Relaxed structures from a DFT study of the etch step (*Ge)(*Si)(*SiH)GeF + HF(g) + H2O(g) → (*Ge)(*SiH)GeF2 + *SiH + H2O(g) (HF breaking the Ge-Si back bond, with H2O as the proton's relay) on Si0.5Ge0.5(100)-(2×1), with one H on each dimer atom

They can include metastable forms, forms that only their symmetry keeps from distorting, and reference structures, such as a clean host or a free molecule. Many lattices were held, and may come from another functional. Learned potentials proposed many of the starting structures, and made any amorphous part.

A slab (2 F, 28 Ge, 26 H, 1 O and 28 Si atoms), relaxed in r2SCAN+rVV10 with the first 32 atoms held:
85
Lattice="11.0667 0 0 0 11.0667 0 0 0 27.5" pbc="T T F"
H 3.598 0.842 6.015
H 9.121 0.841 6.005
H 4.704 1.916 6.021
H 10.257 1.954 6.036
H 0.807 3.582 6.037
H 6.372 3.599 6.017
H 1.93 4.685 6.029
H 7.483 4.721 6.046
H 9.133 6.326 6.044
H 3.584 6.371 6
H 4.724 7.489 6.036
H 10.237 7.505 6.044
H 0.831 9.102 6.049
H 6.342 9.119 6.042
H 1.928 10.234 6.017
H 7.467 10.225 6.018
Ge 2.767 0 6.959
Ge 8.3 0 6.959
Si 0 2.767 6.959
Ge 5.533 2.767 6.959
Ge 2.767 5.533 6.959
Si 8.3 5.533 6.959
Si 0 8.3 6.959
Si 5.533 8.3 6.959
Si 1.383 1.383 8.343
Ge 6.917 1.383 8.343
Si 4.15 4.15 8.343
Ge 9.683 4.15 8.343
Si 1.383 6.917 8.343
Si 6.917 6.917 8.343
Ge 4.15 9.683 8.343
Ge 9.683 9.683 8.343
Si 2.724 2.801 9.674
Si 0.055 5.509 9.704
Ge 5.534 5.536 9.725
Ge 2.754 8.284 9.746
Si 8.255 8.301 9.687
Si 5.547 11.046 9.72
Ge 0 0.047 9.766
Ge 8.337 2.739 9.791
Ge 4.113 1.38 11
Ge 9.663 6.897 10.985
Si 1.365 4.114 11.132
Si 6.937 4.164 11.062
Si 1.4 9.708 11.07
Si 9.72 1.4 11.242
Ge 4.162 6.926 11.226
Ge 6.909 9.668 11.174
Ge 5.539 2.778 12.367
Si 8.278 5.543 12.363
Ge 11.042 8.333 12.364
Si 2.761 11.057 12.393
Si 0.043 2.758 12.598
Ge 2.734 5.478 12.598
Ge 8.338 11.063 12.645
Si 5.544 8.308 12.653
Si 1.458 1.29 13.87
Ge 6.824 1.438 13.941
Ge 4.223 4.076 13.944
Ge 9.628 4.234 13.862
Si 6.991 6.837 13.85
Ge 1.269 6.945 13.902
Si 9.779 9.617 13.924
Si 4.113 9.79 13.867
Ge 2.227 8.868 15.042
Si 6.056 5.085 15.116
Si 10.518 6.045 15.149
Ge 8.799 7.785 15.128
Si 0.475 10.607 15.12
Si 4.993 0.484 15.15
Ge 3.26 2.207 15.186
Ge 7.766 3.327 15.17
H 5.402 0.066 16.521
H 5.709 5.5 16.507
H 10.874 5.652 16.541
H 0.107 10.962 16.514
H 2.848 2.637 16.602
H 8.175 2.986 16.621
H 8.366 8.155 16.566
F 2.697 8.252 16.672
F 2.662 0.133 17.335
H 3.161 10.607 17.927
H 3.578 8.805 18.053
H 4.827 9.534 18.608
O 3.868 9.492 18.683

A slab (2 F, 28 Ge, 26 H, 1 O and 28 Si atoms), relaxed in r2SCAN+rVV10 with the first 32 atoms held:
85
Lattice="11.0667 0 0 0 11.0667 0 0 0 27.5" pbc="T T F"
H 3.598 0.842 6.015
H 9.121 0.841 6.005
H 4.704 1.916 6.021
H 10.257 1.954 6.036
H 0.807 3.582 6.037
H 6.372 3.599 6.017
H 1.93 4.685 6.029
H 7.483 4.721 6.046
H 9.133 6.326 6.044
H 3.584 6.371 6
H 4.724 7.489 6.036
H 10.237 7.505 6.044
H 0.831 9.102 6.049
H 6.342 9.119 6.042
H 1.928 10.234 6.017
H 7.467 10.225 6.018
Ge 2.767 0 6.959
Ge 8.3 0 6.959
Si 0 2.767 6.959
Ge 5.533 2.767 6.959
Ge 2.767 5.533 6.959
Si 8.3 5.533 6.959
Si 0 8.3 6.959
Si 5.533 8.3 6.959
Si 1.383 1.383 8.343
Ge 6.917 1.383 8.343
Si 4.15 4.15 8.343
Ge 9.683 4.15 8.343
Si 1.383 6.917 8.343
Si 6.917 6.917 8.343
Ge 4.15 9.683 8.343
Ge 9.683 9.683 8.343
Si 2.719 2.818 9.681
Si 0.054 5.52 9.715
Ge 5.525 5.533 9.723
Ge 2.749 8.278 9.747
Si 8.284 8.288 9.678
Si 5.543 11.05 9.711
Ge 11.063 0.039 9.768
Ge 8.332 2.739 9.79
Ge 4.101 1.381 10.993
Ge 9.678 6.901 11.026
Si 6.926 4.163 11.058
Si 1.387 9.687 11.075
Ge 6.931 9.659 11.116
Si 9.716 1.395 11.234
Si 1.368 4.148 11.157
Ge 4.164 6.932 11.232
Ge 5.52 2.777 12.366
Si 8.261 5.535 12.364
Ge 11.059 8.339 12.442
Si 2.758 11.032 12.367
Si 0.037 2.762 12.578
Si 5.609 8.301 12.591
Ge 8.305 11.057 12.615
Ge 2.743 5.516 12.67
Si 1.458 1.284 13.82
Ge 9.589 4.19 13.836
Si 4.203 9.793 13.751
Ge 6.796 1.419 13.929
Si 6.971 6.821 13.857
Si 9.698 9.617 13.936
Ge 4.225 4.065 13.977
Ge 1.219 6.93 14.041
H 3.297 8.865 14.484
Si 4.984 0.439 15.137
Si 6.066 5.061 15.139
Si 0.279 10.791 15.127
Ge 3.251 2.161 15.165
Ge 7.752 3.286 15.16
Si 10.427 5.967 15.174
Ge 8.757 7.753 15.152
Ge 1.459 8.75 15.733
O 5.402 8.227 16.16
H 10.877 0.284 16.427
H 5.349 0.042 16.522
H 5.748 5.428 16.544
H 4.536 8.437 16.549
H 2.807 2.5 16.604
H 8.19 2.934 16.599
H 10.744 5.522 16.556
H 8.329 8.124 16.588
F 2.836 8.911 16.846
H 6.025 8.231 16.894
F 0.321 8.188 16.975

A slab (2 F, 28 Ge, 26 H, 1 O and 28 Si atoms), relaxed in r2SCAN+rVV10 with the first 32 atoms held:
85
Lattice="11.0667 0 0 0 11.0667 0 0 0 27.5" pbc="T T F"
H 3.598 0.842 6.015
H 9.121 0.841 6.005
H 4.704 1.916 6.021
H 10.257 1.954 6.036
H 0.807 3.582 6.037
H 6.372 3.599 6.017
H 1.93 4.685 6.029
H 7.483 4.721 6.046
H 9.133 6.326 6.044
H 3.584 6.371 6
H 4.724 7.489 6.036
H 10.237 7.505 6.044
H 0.831 9.102 6.049
H 6.342 9.119 6.042
H 1.928 10.234 6.017
H 7.467 10.225 6.018
Ge 2.767 0 6.959
Ge 8.3 0 6.959
Si 0 2.767 6.959
Ge 5.533 2.767 6.959
Ge 2.767 5.533 6.959
Si 8.3 5.533 6.959
Si 0 8.3 6.959
Si 5.533 8.3 6.959
Si 1.383 1.383 8.343
Ge 6.917 1.383 8.343
Si 4.15 4.15 8.343
Ge 9.683 4.15 8.343
Si 1.383 6.917 8.343
Si 6.917 6.917 8.343
Ge 4.15 9.683 8.343
Ge 9.683 9.683 8.343
Si 2.722 2.809 9.672
Si 0.056 5.513 9.706
Ge 5.532 5.533 9.727
Ge 2.752 8.279 9.747
Si 8.263 8.297 9.689
Si 5.548 11.046 9.715
Ge 11.064 0.047 9.766
Ge 8.333 2.743 9.791
Ge 4.12 1.39 10.985
Ge 9.673 6.899 10.999
Si 1.369 4.128 11.137
Si 6.934 4.165 11.069
Si 1.395 9.702 11.067
Si 9.718 1.404 11.238
Ge 4.15 6.91 11.231
Ge 6.908 9.663 11.165
Ge 5.527 2.784 12.376
Si 8.277 5.544 12.368
Ge 11.064 8.323 12.392
Si 2.763 11.065 12.36
Si 0.039 2.774 12.585
Ge 2.729 5.473 12.641
Si 5.542 8.293 12.634
Ge 8.331 11.064 12.634
Si 1.461 1.305 13.828
Si 4.115 9.787 13.817
Ge 6.825 1.439 13.935
Ge 9.629 4.24 13.869
Si 6.978 6.831 13.851
Si 9.759 9.615 13.915
Ge 4.219 4.063 13.983
Ge 1.274 6.938 13.976
Ge 2.226 8.928 15.022
Si 5.001 0.447 15.123
Si 6.056 5.078 15.134
Ge 8.772 7.795 15.132
Si 0.465 10.636 15.063
Ge 3.261 2.161 15.181
Ge 7.771 3.323 15.171
Si 10.489 6.054 15.179
F 2.475 5.15 16.17
H 5.367 0.004 16.499
H 5.725 5.498 16.526
H 0.187 10.99 16.486
H 2.835 2.452 16.632
H 8.184 2.973 16.619
H 10.787 5.666 16.586
H 8.333 8.18 16.563
F 2.71 8.698 16.76
H 2.665 5.633 17.003
H 2.896 7.391 17.761
O 2.956 6.504 18.176
H 2.257 6.475 18.836

A slab (2 F, 28 Ge, 26 H, 1 O and 28 Si atoms), relaxed in r2SCAN+rVV10 with the first 32 atoms held:
85
Lattice="11.0667 0 0 0 11.0667 0 0 0 27.5" pbc="T T F"
H 3.598 0.842 6.015
H 9.121 0.841 6.005
H 4.704 1.916 6.021
H 10.257 1.954 6.036
H 0.807 3.582 6.037
H 6.372 3.599 6.017
H 1.93 4.685 6.029
H 7.483 4.721 6.046
H 9.133 6.326 6.044
H 3.584 6.371 6
H 4.724 7.489 6.036
H 10.237 7.505 6.044
H 0.831 9.102 6.049
H 6.342 9.119 6.042
H 1.928 10.234 6.017
H 7.467 10.225 6.018
Ge 2.767 0 6.959
Ge 8.3 0 6.959
Si 0 2.767 6.959
Ge 5.533 2.767 6.959
Ge 2.767 5.533 6.959
Si 8.3 5.533 6.959
Si 0 8.3 6.959
Si 5.533 8.3 6.959
Si 1.383 1.383 8.343
Ge 6.917 1.383 8.343
Si 4.15 4.15 8.343
Ge 9.683 4.15 8.343
Si 1.383 6.917 8.343
Si 6.917 6.917 8.343
Ge 4.15 9.683 8.343
Ge 9.683 9.683 8.343
Si 2.721 2.809 9.672
Si 0.055 5.513 9.705
Ge 5.53 5.534 9.725
Ge 2.751 8.28 9.746
Si 8.262 8.297 9.69
Si 5.548 11.046 9.715
Ge 11.063 0.047 9.765
Ge 8.332 2.743 9.79
Ge 4.118 1.389 10.984
Ge 9.672 6.899 10.999
Si 1.367 4.129 11.135
Si 6.932 4.165 11.066
Si 1.394 9.703 11.065
Si 9.715 1.404 11.237
Ge 4.148 6.912 11.23
Ge 6.906 9.663 11.166
Ge 5.527 2.782 12.373
Si 8.275 5.544 12.365
Ge 11.06 8.326 12.39
Si 2.761 11.066 12.358
Si 0.035 2.777 12.582
Ge 2.727 5.475 12.637
Si 5.539 8.294 12.634
Ge 8.329 11.064 12.635
Si 1.457 1.308 13.822
Si 6.977 6.832 13.848
Si 4.11 9.787 13.816
Ge 6.82 1.435 13.937
Ge 9.623 4.238 13.868
Si 9.756 9.616 13.915
Ge 4.221 4.067 13.975
Ge 1.267 6.939 13.969
Ge 2.218 8.929 15.016
Si 4.99 0.451 15.123
Si 6.057 5.079 15.131
Ge 8.772 7.794 15.128
Si 0.461 10.64 15.059
Ge 3.256 2.171 15.171
Ge 7.765 3.321 15.172
Si 10.486 6.052 15.176
F 2.516 5.204 16.205
H 5.353 0.014 16.501
H 5.724 5.497 16.521
H 0.183 10.998 16.48
H 2.827 2.472 16.618
H 8.18 2.974 16.622
H 10.794 5.663 16.579
H 8.332 8.177 16.558
F 2.69 8.705 16.757
H 2.916 5.681 16.96
H 3.255 7.441 17.668
O 3.508 6.561 18.023
H 3.067 6.486 18.875

A slab (2 F, 28 Ge, 26 H, 1 O and 28 Si atoms), relaxed in r2SCAN+rVV10 with the first 32 atoms held:
85
Lattice="11.0667 0 0 0 11.0667 0 0 0 27.5" pbc="T T F"
H 3.598 0.842 6.015
H 9.121 0.841 6.005
H 4.704 1.916 6.021
H 10.257 1.954 6.036
H 0.807 3.582 6.037
H 6.372 3.599 6.017
H 1.93 4.685 6.029
H 7.483 4.721 6.046
H 9.133 6.326 6.044
H 3.584 6.371 6
H 4.724 7.489 6.036
H 10.237 7.505 6.044
H 0.831 9.102 6.049
H 6.342 9.119 6.042
H 1.928 10.234 6.017
H 7.467 10.225 6.018
Ge 2.767 0 6.959
Ge 8.3 0 6.959
Si 0 2.767 6.959
Ge 5.533 2.767 6.959
Ge 2.767 5.533 6.959
Si 8.3 5.533 6.959
Si 0 8.3 6.959
Si 5.533 8.3 6.959
Si 1.383 1.383 8.343
Ge 6.917 1.383 8.343
Si 4.15 4.15 8.343
Ge 9.683 4.15 8.343
Si 1.383 6.917 8.343
Si 6.917 6.917 8.343
Ge 4.15 9.683 8.343
Ge 9.683 9.683 8.343
Si 2.723 2.811 9.671
Si 0.057 5.515 9.704
Ge 5.532 5.534 9.728
Ge 2.754 8.279 9.75
Si 8.258 8.298 9.688
Si 5.548 11.043 9.716
Ge 11.065 0.045 9.765
Ge 8.331 2.743 9.79
Ge 4.115 1.386 10.984
Ge 9.67 6.9 10.994
Si 1.38 4.14 11.134
Si 6.934 4.165 11.07
Si 1.395 9.702 11.069
Si 9.715 1.4 11.233
Ge 4.159 6.918 11.238
Ge 6.894 9.649 11.169
Ge 5.531 2.772 12.372
Si 8.279 5.545 12.367
Ge 11.053 8.327 12.388
Si 2.762 11.063 12.365
Si 0.045 2.782 12.561
Ge 2.74 5.49 12.648
Ge 8.323 11.048 12.619
Si 5.536 8.29 12.668
Si 1.449 1.315 13.81
Ge 9.644 4.233 13.846
Si 4.091 9.787 13.847
Ge 6.827 1.418 13.925
Si 6.987 6.816 13.87
Si 9.746 9.615 13.913
Ge 4.243 4.07 13.976
Ge 1.276 6.97 13.972
Si 4.991 0.46 15.128
Ge 7.808 3.283 15.145
Si 6.106 5.03 15.139
Ge 8.784 7.785 15.142
Ge 2.181 8.965 15.056
Si 0.428 10.672 15.054
Ge 3.25 2.177 15.158
Si 10.504 6.044 15.163
F 4.104 6.895 15.524
H 4.527 7.317 16.31
H 5.348 0.044 16.515
H 0.124 11.058 16.462
H 2.812 2.515 16.601
H 8.239 2.918 16.586
H 5.866 5.353 16.574
H 10.839 5.636 16.557
H 8.355 8.163 16.577
F 2.535 8.824 16.834
O 4.971 8.153 17.447
H 4.093 8.584 17.517
H 5.098 7.649 18.257

A slab (2 F, 28 Ge, 26 H, 1 O and 28 Si atoms), relaxed in r2SCAN+rVV10 with the first 32 atoms held:
85
Lattice="11.0667 0 0 0 11.0667 0 0 0 27.5" pbc="T T F"
H 3.598 0.842 6.015
H 9.121 0.841 6.005
H 4.704 1.916 6.021
H 10.257 1.954 6.036
H 0.807 3.582 6.037
H 6.372 3.599 6.017
H 1.93 4.685 6.029
H 7.483 4.721 6.046
H 9.133 6.326 6.044
H 3.584 6.371 6
H 4.724 7.489 6.036
H 10.237 7.505 6.044
H 0.831 9.102 6.049
H 6.342 9.119 6.042
H 1.928 10.234 6.017
H 7.467 10.225 6.018
Ge 2.767 0 6.959
Ge 8.3 0 6.959
Si 0 2.767 6.959
Ge 5.533 2.767 6.959
Ge 2.767 5.533 6.959
Si 8.3 5.533 6.959
Si 0 8.3 6.959
Si 5.533 8.3 6.959
Si 1.383 1.383 8.343
Ge 6.917 1.383 8.343
Si 4.15 4.15 8.343
Ge 9.683 4.15 8.343
Si 1.383 6.917 8.343
Si 6.917 6.917 8.343
Ge 4.15 9.683 8.343
Ge 9.683 9.683 8.343
Si 2.724 2.802 9.674
Si 0.055 5.51 9.705
Ge 5.534 5.536 9.725
Ge 2.753 8.284 9.746
Si 8.255 8.302 9.687
Si 5.547 11.046 9.72
Ge 0 0.047 9.767
Ge 8.337 2.74 9.791
Ge 4.113 1.38 10.999
Ge 9.664 6.899 10.987
Si 1.365 4.115 11.133
Si 6.937 4.164 11.063
Si 1.401 9.708 11.071
Si 9.719 1.4 11.242
Ge 4.161 6.926 11.228
Ge 6.909 9.668 11.175
Ge 5.539 2.777 12.367
Si 8.277 5.545 12.362
Ge 11.046 8.333 12.368
Si 2.76 11.058 12.394
Si 0.041 2.76 12.596
Ge 2.733 5.479 12.601
Ge 8.337 11.064 12.647
Si 5.543 8.309 12.653
Si 1.456 1.293 13.869
Ge 6.821 1.438 13.946
Ge 4.223 4.075 13.943
Ge 9.627 4.236 13.86
Si 6.989 6.838 13.851
Ge 1.27 6.945 13.911
Si 9.778 9.616 13.926
Si 4.114 9.793 13.867
Ge 2.234 8.87 15.048
Si 6.055 5.085 15.116
Ge 8.794 7.788 15.132
Si 0.477 10.608 15.119
Si 4.991 0.482 15.16
Ge 3.258 2.208 15.184
Ge 7.767 3.329 15.169
Si 10.512 6.047 15.151
H 5.388 0.06 16.53
H 5.705 5.5 16.505
H 10.868 5.649 16.543
H 0.115 10.959 16.517
H 2.841 2.64 16.598
H 8.177 2.99 16.621
H 8.362 8.159 16.569
F 2.716 8.28 16.687
F 2.656 0.227 17.44
H 2.692 10.626 18.147
H 2.747 8.771 18.329
O 2.72 9.409 19.069
H 3.551 9.303 19.541
